First-principles data

Q: What does rVV10 give for NaAg2BiBrCl5 (P1) (remark: doubtful: it includes the strain energy of another functional's geometry)?
A: The alloy formation enthalpy from the R3 parent compounds NaAg2BiBr6 and NaAg2BiCl6 is 1.678 meV atom⁻¹.

Q: What does TM give for Ag2 Bi1 Br4 Cl2 Na1 (P1) (remark: doubtful: it includes the strain energy of another functional's geometry)?
A: The alloy formation enthalpy from the R3 parent compounds NaAg2BiBr6 and NaAg2BiCl6 is 1.810 meV atom⁻¹.